First-principles data

compound  system  functional  remark  result
amorphous Al₂O₃ film surface with an areal OH density of 7.2/nm²  reaction O-H* + Ru(C6H6)(chd) → O-Ru(C6H6)(chd·H)* (Ru(C6H6)(chd) = (benzene)(1,3-cyclohexadiene)ruthenium), 1.11 nm² cell  r2SCAN+rVV10  one patch of a glass that a learned potential made; other bonds change too; the slab has a lower form  interatomic distance across the newly formed H–C bond in the relaxed product 1.09 Å; interatomic distance across the newly formed Ru–O bond in the relaxed product 2.12 Å
amorphous MoO₃ with 4.1 OH/nm² (model of the native oxide on Mo)  reaction O-H* + Ru(tmm)(CO)3 → O-Ru(CO)3(tmm·H)* (Ru(tmm)(CO)3 = tricarbonyl(trimethylenemethane)ruthenium), 1.46 nm² cell  r2SCAN+rVV10  one patch of a glass that a learned potential made  interatomic distance across the newly formed H–C bond in the relaxed product 1.09 Å; interatomic distance across the newly formed Ru–O bond in the relaxed product 2.09 Å
amorphous Si₂N₂O with surface coverages of 1.7 nm⁻² for NH₂, 3.4 nm⁻² for OH and 3.4 nm⁻² for NH  reaction N-H* + Ru(tmm)(CO)3 → N-Ru(CO)3(tmm·H)* (Ru(tmm)(CO)3 = tricarbonyl(trimethylenemethane)ruthenium), 1.18 nm² cell  r2SCAN+rVV10  its edge-sharing tetrahedra may be unusually reactive; one patch of a glass that a learned potential made; the slab has a lower form  interatomic distance across the newly formed H–C bond in the relaxed product 1.09 Å; interatomic distance across the newly formed Ru–N bond in the relaxed product 2.14 Å
otherwise H-saturated 4H-SiC(11-20)  reaction CH3* → CH2* + H* (decomposition of an adsorbed fragment; the group's H moves to a surface C atom that is bonded to its site) at two bonded surface atoms (Si-CH3 and bare C), 1.07 nm² cell  r2SCAN+rVV10  -  interatomic distance of the newly created H-C bond in the reaction product 1.10 Å